Computed values

We ran r²SCAN on cubic Cu2Si [Fm-3m] and found that its shear modulus is 39 GPa and its Young's modulus is 106 GPa.

We ran r²SCAN on trigonal N3Y2Zr [P-3m1] and found that its shear modulus is 147 GPa and its Young's modulus is 354 GPa.

We ran r²SCAN on orthorhombic B4MoY [Pbam] and found that its shear modulus is 200 GPa and its Young's modulus is 460 GPa.

When orthorhombic InNiSc [Pmma] is calculated with r²SCAN, the shear modulus is 39 GPa and the Young's modulus is 104 GPa.

When Nd3SbSe2 [Immm] is calculated with r²SCAN, the shear modulus is 37 GPa and the Young's modulus is 94 GPa.

We ran r²SCAN on La5Bi4Te [Immm] and found that its shear modulus is 30 GPa and its Young's modulus is 76 GPa.

When orthorhombic CuSrTe3Y [Pnma] is calculated with r²SCAN+rVV10, the shear modulus is 22 GPa and the Young's modulus is 57 GPa.

When monoclinic Ca4O9P2 [P2_1] is calculated with r²SCAN, the shear modulus is 45 GPa and the Young's modulus is 115 GPa.